GLLB-SC gives C₆N₆Se₃ (space group P2₁, #4) (at 2 GPa) a calculated smallest direct gap of 1.034 eV.